Computed values

When CoNiB2 [Amm2] is calculated with DFT (PBE), the average volume per atom is 7.9 A^3/atom.
When a (110) film of tantalum (Ta) (approximately 9 Å thick, with Ti on the outermost Ta sites) is calculated with DFT (PBEsol), the E_vac − EF is 3.90 eV.
When a w-aluminum nitride(11-20) slab (t_film = 7.8 Å) is calculated with DFT (PBE), the γ_surf is 2.21 J m⁻².
We ran DFT (PBEsol) on a neutral F vacancy (site 1 of 3) in MnFe3F8 [Cmmm] (24-atom cell) (remark: not the ground state) and found that its average outward relaxation of the first-neighbor shell around the defect is -0.398 Å and its maximum host-atom displacement is 0.465 Å.
When the (001) surface of scheelite-type YAsO4 [I41/a] (5.6 Å film) is calculated with DFT (r2SCAN), the nearest-neighbor distance averaged over all atoms is 1.797 Å, the separation of the film's two opposite outermost atomic planes is 4.588 Å and the min. internuclear distance is 1.692 Å.
When Hg3ZnSe2Te2 [Cm] is calculated with PET-OMAD-S (machine-learned potential), the average volume per atom is 29.9 A^3/atom.
When a Cl substitutional on O (Cl_O) in anatase-type zirconia [No. 141] (sublattice concentration 1/20) is calculated with DFT (LDA), the calculated widest DOS gap near the Fermi level EF is 3.694 eV and the calculated ε(lowest unoccupied) − ε(highest occupied) is 0.000 eV. Experiment gives undoped ZrO2 (phase not stated) a band gap of 5.68 eV.
When a neutral missing Al atom (v_Al) (site 4 of 8) in Al8TaTi3 [No. 44] (supercell of 24 atoms) is calculated with MS2, the D(E) averaged from about 0.4 eV below to about 0.4 eV above EF is 0.476 states/eV per atom.